With HSE06, we obtain for a neutral Cu vacancy (V(Cu)) in Mg3AgCu2 in P4/mmm, tetragonal (24-atom supercell, referenced to the pure elements) (remark: doubtful: it includes the strain energy of another functional's geometry) a formation energy of 0.60 eV.
With PET-MAD-S 1.6 (machine-learned potential), we obtain for a neutral Cu vacancy (V(Cu)) in Au4Cu in C2/m, monoclinic (30-atom cell, Au-rich growth conditions) (remark: doubtful: it relaxed to a cell whose proportions differ from the given one's by over 8%) a formation energy of 0.53 eV.
Calculations on a neutral Au vacancy in Au4Zn3In in P4/mmm (32-atom cell, from the pure elements) with MACE-MPA-0 (machine-learned potential) yield a formation energy of 0.17 eV.
Calculations on a neutral Rh vacancy (V(Rh)) in IrRhPd in P-3m1, trigonal (54-atom supercell, referenced to the pure elements) with PBEsol (remark: doubtful) yield a formation energy of 2.03 eV.
With r2SCAN, we obtain for a neutral P-on-Al antisite (P(Al)) (site 1 of 5) in In2Al5P4As3 in R3m, rhombohedral (42-atom supercell, referenced to the pure elements) a formation energy of 3.26 eV.
With PET-MAD-S 1.6 (machine-learned potential), we obtain for a neutral Sr vacancy (V(Sr)) in SrMg2Ag9 in R-3m, rhombohedral (48-atom supercell, referenced to the pure elements) a formation energy of 2.83 eV.
Calculations on a neutral Au vacancy (V(Au)) (next to 10 Au and 2 Pt) in PtAu7 in Fm-3m, cubic (32-atom cell, Au-rich growth conditions) with PBEsol yield a formation energy of 0.83 eV.
With rVV10, we obtain for a neutral Ge vacancy (next to 3 Te) in Ge2Bi2STe4 in R3m (36-atom cell, from the pure elements) a formation energy of 1.18 eV.
With HSE06, we obtain for a neutral Cu-on-Ag antisite in Ti3AgCu4 in Pmm2 (32-atom cell, from the pure elements) (remark: doubtful: it includes the strain energy of another functional's geometry) a formation energy of -0.36 eV.
With MACE-MPA-0 (machine-learned potential), we obtain for a neutral Ir vacancy (V(Ir)) (site 1 of 3) in Sr2Ir4AlGe3 in P-4m2, tetragonal (30-atom supercell, referenced to the pure elements) a formation energy of 1.49 eV.
Calculations on a neutral O vacancy in SrCu3O4 in P4/mmm (32-atom cell, from the pure elements) with MACE-MPA-0 (machine-learned potential) yield a formation energy of 2.35 eV.
Calculations on a neutral I vacancy (site 3 of 4) in MoI3 in Pmmn (32-atom cell, Mo-rich) with rVV10 yield a formation energy of 1.98 eV.
Calculations on a neutral Se self-interstitial (Se(i)) in ordered Hg0.5Zn0.5Se0.75Te0.25 in P-4m2, tetragonal (32-atom supercell, referenced to the pure elements) with r2SCAN (remark: doubtful: the cell, or its vacuum, may be too small for this result) yield a formation energy of 1.21 eV.
Calculations on a neutral Al-on-Ta antisite (Al(Ta)) in TaAl7 in Fm-3m, cubic (64-atom cell, Al-rich growth conditions) with SG4 (remark: doubtful) yield a formation energy of -0.47 eV.
Calculations on a neutral N vacancy (V(N)) in Ti4InBiN2 in P-6m2, hexagonal (32-atom supercell, referenced to the pure elements) with r2SCAN yield a formation energy of 4.48 eV.
Calculations on a neutral Nb-on-Ti antisite in Ti3Nb2Ge3 in P63/mcm (32-atom cell, from the pure elements) with PBEsol yield a formation energy of 0.52 eV.